Simulation summary

Q: What does r2SCAN ΔSCF give for a Si_In-Si_In pair in bixbyite diindium trioxide in Ia-3 (charge +2, on the In site with 6 O at 2.13 to 2.23 Å, atom: O with 1 Si at 1.69 Å and 2 In at 2.35 to 2.48 Å, 1.7 Å from the defect) (remark: such values missed their lab check)?
A: The ΔBE(O 1s) vs. defect-free bulk is 1.14 eV, the initial-state O 1s binding-energy shift with respect to the pristine crystal is 0.80 eV and the screening contribution to the O 1s binding-energy shift with respect to the pristine crystal is 0.34 eV.